Calculated properties

Compound, Symmetry, Theory, Result
As2 In4 P1 Sb1, #160, r2SCAN, density 5.375 g/cc; average nearest-neighbor distance ⟨dNN⟩ 2.638 angstrom; a-axis lattice constant 4.362 angstrom; lattice constant c 42.84 angstrom; mean In-site bond distance (CN = 4) 2.676 angstrom
As4 Be1 Ge1 Mn1 Si1, #82, r2SCAN, density 4.537 g/cc; average nearest-neighbor distance ⟨dNN⟩ 2.349 angstrom; a-axis lattice constant 5.548 angstrom; lattice constant c 11.04 angstrom; mean Be–neighbor distance (4 nearest neighbors) 2.298 angstrom; mean Mn–neighbor distance (4 nearest neighbors) 2.489 angstrom